First-principles data

TiO2(B) [C2/m]; GFN1-xTB (tight binding); energy relative to the anatase structure -76.29 meV/atom